{"compound": "Na4CaFe3(PO4)4", "space_group": "P2/m, No. 10", "method": "r²SCAN+U", "min. optical phonon freq. [cm^-1]": 70}